[r²SCAN] LaCoPdSb2(110) surface (P4/nmm), film 6.8 angstroms in thickness: density of states within about 0.2 eV of the Fermi level = 0.744 states/eV per atom
[GGA-PBEsol] Co4Ni(110) surface (I4/m), film 3.9 angstroms in thickness: work function = 4.38 eV
[GGA-PBEsol] CaPt2GeSi (P4/nmm): density of states within about 0.2 eV of the Fermi level = 0.453 states/eV per atom
[HSE] NbPtSi(001) surface (Pnma), film 11.0 angstroms in thickness (remark: doubtful: it includes the strain energy of another functional's geometry): surface energy = 2.45 J/m²
[optB88-vdW] W4Ge3Si5 (Amm2), aluminum incorporated on the silicon sublattice (next to 3 Ge, 2 Si and 5 W), 20% Al-doped: density of states within about 0.4 eV of the Fermi level = 0.255 states/eV per atom
[GGA-PBEsol] MgZn5STe5 (Pm): mean electron effective mass = 0.13 electron masses
[r²SCAN] BeCd3Se4 (P-43m), thallium incorporated on the cadmium sublattice, sublattice concentration 1/12: substitution energy = 1.56 eV
[r²SCAN] Nb2WTiO8(010) surface (Cmmm), film 3.4 angstroms in thickness: surface energy = 1.22 J/m²
[LDA] Sc7CoBr12 (R-3), selenium incorporated on the bromine sublattice (site 1 of 2), 4.17% Se-doped: calculated gap between filled and empty levels = 0.016 eV
[LDA] YCo5 (P6/mmm): net magnetic moment = 1.11 μB per atom [expt.: saturation moment per atom = 1.35 μB]
[HSE] SrV3O8(100) surface (C2/m), film 4.3 angstroms in thickness (remark: doubtful: it includes the strain energy of another functional's geometry): surface energy = 1.64 J/m²
[HLE16] Mg2CdZn2Se5 (R3m), (11-20) surface, 6.2 Å film: ionization potential = 7.17 eV
[r²SCAN] AuSb (Fm-3m), neutral Sb vacancy, 32-atom cell: density of states within about 0.4 eV of the Fermi level = 0.485 states/eV per atom
[N12] TiTaRu6 (P4/mmm), neutral ruthenium-on-tantalum antisite, vs. pure elements, 32 atoms/cell (remark: doubtful: it includes the strain energy of another functional's geometry): formation energy = 0.87 eV
[HSE] TaWN2 (P3m1), (11-20) surface, 6.0 Å film (remark: doubtful: the cells may differ in a second way, such as a distortion that only some of them made, so their differences needn't come from the stated change): calculated band gap = 0.00 eV
[GGA-PBEsol] HfMoAs (P-62m): volume = 16.5 Å³ per atom
[rMS-RPBEl] Mg14NiSn (P-6m2), neutral vacant magnesium site (next to 10 Mg and 2 Sn), vs. pure elements, 32 atoms/cell (remark: doubtful: it includes the strain energy of another functional's geometry): formation energy = 0.78 eV
[optB88-vdW] Ru2Co(0001) surface (P-3m1), film 6.3 angstroms in thickness: density of states within about 0.2 eV of the Fermi level = 1.224 states/eV per atom, spin polarisation near the Fermi level = -13.49 %, largest spin moment on one atom = 0.662 μB
[MACE-MPA-0 (machine-learned potential)] Ba2SrAg(010) surface (Pnma), film 5.5 angstroms in thickness: surface energy = 0.24 J/m²
[PET-OMAD-S+D3(BJ) (machine-learned potential)] Zr2TeSe3 (Pmn2_1): volume = 24.0 Å³ per atom
[MACE-MPA-0 (machine-learned potential)] La6PSb5 (C2/m): volume = 33.9 Å³ per atom
[HISS+SOC] Rb2NiSb2(100) surface (Cmcm), film 7.3 angstroms in thickness: calculated band gap = 1.55 eV
[HSE] Pt5PdZn4 (P4/mmm), (110) surface, 7.9 Å film (remark: doubtful: it includes the strain energy of another functional's geometry): surface energy = 1.68 J/m²
[HSE03] Ga2AlAsTe3(010) surface (Cm), film 4.1 angstroms in thickness: calculated smallest direct gap = 2.445 eV